BaMg4 (I4/mmm, No. 139), cell parameters taken from BaAl4; PBE; density of states N(E) averaged over approximately EF ± 0.2 eV: 0.928 states/eV per atom